Computed values

| crystal | method | remark | d(O_ads–Ir_surf), shortest [angstrom] | d(C_ads–Ir_surf), shortest [angstrom] | d(H_ads–Ir_surf), shortest [angstrom] | d(O–C) in the adsorbate [angstrom] | longest intra-adsorbate C-C bond length [angstrom] | longest intra-adsorbate C-H bond length [angstrom] |
|---|---|---|---|---|---|---|---|---|
| cyclo-CH(O)CH2CH2CHCHCH2CH2CH adsorption structure on Ir(100) | rev-vdW-DF2 | some starts fell apart, so it may be short-lived | 2.07 | 2.09 | 1.91 | 1.44 | 1.56 | 1.17 |